Simulation summary

[r2SCAN] amorphous InGaZnO4 quenched at 270 K/ps, O atom (bonded to 1 Ga and 3 Zn; 3.93 Å from the defect) at interstitial H (charge +1; as a hydroxyl; nearest metals Ga at 2.3 Å, Zn at 2.5 Å, Zn at 2.7 Å, In at 2.8 Å and In at 3.5 Å) (remark: such values missed their lab check; a learned potential made the glass; includes a lasting rearrangement of the glass): oxygen-17 quadrupolar coupling C_Q = -2.80 MHz, EFG tensor asymmetry = 0.47